Calculated properties

Compound & Case & Theory & Remark & Result \\
\hline
a-In–Ga–Zn–O with cation ratio In:Ga:Zn = 3:1:1 & O atom (bonded to 4 In; 3.58 Å from the defect) at an O vacancy holding one H (charge +1; as H on metal; the missing O was bonded to 2 In and 2 Zn; nearest metals Zn at 2.0 Å, In at 2.1 Å, In at 2.4 Å, Zn at 2.6 Å and Zn at 3.1 Å) & r²SCAN & not checked against measurements; a learned potential made the glass; without the cell's charged background, about 0.2 eV higher per unit of positive charge; with the core hole its sign may differ & O 1s XPS binding energy shift (initial-state approximation) referenced to the mean of all O sites in the defect-free film 0.30 eV; initial-state O 1s core-level binding energy shift relative to the same atom in the defect-free structure 0.03 eV \\
a-In–Ga–Zn–O with cation ratio In:Ga:Zn = 1:3:6 & H atom (neighbours Ga at 1.58 Å (which has 3 O), Zn at 2.02 Å (3 O), Zn at 2.12 Å (4 O); nearest O at 2.38 and 2.72 Å) at an O vacancy holding one H (charge 0; as H on metal; the missing O was bonded to 1 Ga and 3 Zn; nearest metals Ga at 1.8 Å, Zn at 2.0 Å, Zn at 2.0 Å, Zn at 2.6 Å and In at 3.3 Å) & HSE06 on r2SCAN geometries & not checked against measurements; a learned potential made the glass; this form is never the stable one in HSE06 & isotropic ¹H HFCC 2.4 MHz; smallest-magnitude eigenvalue of the ¹H hyperfine matrix 1.3 MHz; second-strongest principal hyperfine coupling to the hydrogen-1 nucleus 1.4 MHz; largest-magnitude principal value of the ¹H hyperfine tensor 4.5 MHz \\
dissociative attachment of a free electron to SF$_{5}$Br (gas phase, products SF$_{5}$⁻ and Br) & - & B2GP-PLYP-D3(BJ)//ωB97X-D3(BJ) & not checked against measurements & thermodynamic energy threshold E$_{thr}$ at 0 K -2.27 eV \\
CH$_{4}$/Ir(211) adsorption system & - & RPBE//rev-vdW-DF2 & the same calculation in rev-vdW-DF2 missed its lab check & binding energy to the surface (negative if bound) 0.17 eV \\